Calculated properties

Calculations on Be12Nb in I4/mmm (r2SCAN-optimized geometry) with HSE06 + Boltzmann transport with a constant mean free path (remark: the same calculation in r2SCAN missed its lab check) yield a single-band carrier concentration at 295 K from the absolute value of the mean RH of 1.08 ×10²² cm⁻³ and a Hall mobility at 295 K divided by the mean free path in nm of 3.54 cm²/Vs.

With r2SCAN molecular dynamics, we obtain for one impact of a neutral 50 eV Ar atom on surface-fluorinated monoclinic HfO2(-111) (F areal density 18.3 nm⁻²) (incident along the normal, aimed at a point 0.1 Å from the middle of the widest gap between the top atoms, on a line that passes 1.73 Å from F 1.0 Å above the top and 1.85 Å from F 0.3 Å above the top, slab at 0 K, depths below the host's highest atom, negative above it) (remark: one trajectory, not a mean) a slab kinetic energy at 25.2 fs of 13.76 eV, a slab kinetic energy at 31.8 fs of 19.76 eV, a slab kinetic energy at 38.7 fs of 21.34 eV, a slab kinetic energy at 46.1 fs of 23.28 eV, a slab kinetic energy at 61.5 fs of 16.71 eV and a slab kinetic energy at 69.3 fs of 16.06 eV.

Calculations on the ScSi(010) slab with one C atom substituted at the Si site 5.4 Å below its Sc-terminated surface (axes c < a < b) with BEEF-vdW on rescaled rev-vdW-DF2 geometries (remark: the same calculation in rev-vdW-DF2 missed its lab check on pure metals; run without spin, though it may be magnetic) yield a C-on-Si formation energy E_form (chemical potentials: gas-phase CH4 − 2 H2 for C, elemental solid for Si) of 3.30 eV.

Calculations on the model's 54 O atoms bonded to three Hf in the amorphous HfO2 in a stack of amorphous HfO2 on monolayer WSe2 with PBEsol on HSE06+D3(BJ) geometries (remark: atoms' shifts narrowly missed their lab check; one small model of the interface) yield a site-averaged O 1s XPS binding energy shift from the mean peak position inside the amorphous HfO2 (initial-state approximation) of -0.09 eV, a lowest value of the initial-state O 1s core-level shift (CLS) with the mean line inside the a-HfO2 layer taken as zero of -0.63 eV and a highest initial-state O 1s binding energy shift with respect to the average inside the a-HfO2 of 0.49 eV.

Calculations on the reaction Al(CH3)3(g) → Al(CH3)2* + CH3* (dissociative adsorption; Al(CH3)2 goes to the P atom and CH3 to the Ga atom) at two bonded surface atoms (bare Ga and bare P) on adsorbate-free GaP(110) (1.25 nm² surface cell) with r2SCAN+rVV10 (remark: charges from the smooth valence density) yield an AIM charge of the reacting P atom in the transition structure of -1.24 e, an AIM charge of the reacting Ga atom in the transition structure of 0.96 e, an AIM charge of the reacting Al atom in the transition structure of 2.23 e and an AIM charge of the reacting C atom in the transition structure of -0.52 e.

With r2SCAN+rVV10, we obtain for H2O adsorbed on bare zinc-blende ZnS(110) (coverage 0.82 per nm², intact) a d_min(O_ads-Zn_surf) of 2.11 Å, a shortest O-H···S hydrogen bond length, from adsorbate H to acceptor S of 2.49 Å and a largest change in O-H bond length on adsorption of 0.014 Å.

Calculations on CH3C(CH)CH2 on the mixed aluminum/scandium-terminated Al3Sc (111) surface with optB88-vdW//rev-vdW-DF2 (remark: the same calculation in rev-vdW-DF2 missed its lab check) yield a formation energy (reference species: CH4(g), H2(g)) of 3.04 eV.

With harmonic transition-state theory on rev-vdW-DF2, we obtain for the reaction OH* → H* + O* on Co/Si-terminated CoSi(100) precovered with 15.4 Si per nm² (1.17 nm² cell) (remark: this method missed its lab check on clean surfaces' barriers; the surface itself rearranges; the barrier may be too high, as the path starts above the reactants' lowest state) a lg(k_fwd/s⁻¹) at 200 °C of 1.0, a lg(k_fwd/s⁻¹) at 300 °C of 3.0 and a lg(k_fwd/s⁻¹) at 400 °C of 4.3.

Calculations on an O atom (bonded to 3 In at 2.02 to 2.08 Å) in amorphous InGaZnO_x (In/Ga/Zn molar ratio 5/1/3) (quenched structure 1, no defects) with LAK on r2SCAN geometries (remark: such values missed their lab check; a learned potential made the glass) yield a nuclear quadrupole coupling constant C_Q of ¹⁷O of 4.54 MHz.

Calculations on the reaction CH3C(CH)CH2* → CH3C(CH)CH* + H* on Si-terminated Mo3Si(110) with rev-vdW-DF2 (remark: this method missed its lab check) yield a forward barrier Ea,fwd, referenced to the adsorbed reactant of 0.57 eV.

With PBEsol + transition-state theory with r2SCAN vibrations, we obtain for Si_i in Pt2Si in I4/mmm (remark: the same calculation in r2SCAN missed its lab check on diffusion in compounds) a lg D of the defect itself, ⊥ c, 300 °C, D in cm² s⁻¹ of -13.2.

Calculations on an O atom (bonded to 2 In and 1 Ga; to 3 In and 1 Ga without the defect; 3.78 Å from the defect) at interstitial H (charge -1; as a hydroxyl; nearest metals Ga at 2.4 Å, In at 2.6 Å, In at 2.7 Å, Ga at 2.8 Å and Ga at 2.9 Å) in amorphous In-Ga oxide (In:Ga = 1:1) with r²SCAN (remark: such values missed their lab check; a learned potential made the glass; the structure isn't a minimum in HSE06; metals trap two of the electrons, and in HSE06 such forms are almost never as stable as charge +1; includes a lasting rearrangement of the glass; the sign means little, as η is near 1) yield a nuclear quadrupole coupling constant C_Q of ¹⁷O of -2.81 MHz and an electric field gradient asymmetry parameter of 0.96.

With RPBE-D3//r2SCAN+rVV10, we obtain for H2O on hydroxylated bixbyite Y2O3(111) with 3.1 bridging OH per nm² (0.52 intact molecules per nm²) (remark: not checked against measurements; at best metastable, as a reacted form is lower in r2SCAN+rVV10; a bond of the surface opens) an adsorption energy (negative if bound) of -0.91 eV.

Calculations on AlMe2Cl adsorbed on bare β-Si3N4(0001) (0.67 intact molecules per nm²) with HSE06-D3//r2SCAN+rVV10 (remark: not checked against measurements; counts from the monomer, though the vapour can be largely dimers; the surface is metastable, as it has a lower form; at best metastable, as a reacted form is lower in r2SCAN+rVV10) yield an adsorption energy (negative if bound) of -4.43 eV.

With r2SCAN+rVV10, we obtain for ClF3 on Si(100)(2×1) with a single OH and a single H on each dimer, the OH groups aligned on one side of the row (coverage 0.85 per nm², reacted: split into Cl (on Si) and 3 × F (on Si), 3 Cl-F bonds opened) (remark: not checked against measurements; other products may be lower) a reactive adsorption energy E_ads vs. gas-phase adsorbate (more negative = stronger binding) of -11.18 eV.

Calculations on the gas-phase dissociative electron attachment e⁻ + Sn(OH)(dmap) → Sn(dmap) + OH⁻ (dmap: 1-dimethylamino-2-propoxo) with ωB97M-V//ωB97X-D3(BJ) (remark: not checked against measurements) yield an Eth (thermochemical, 0 K) of 2.46 eV.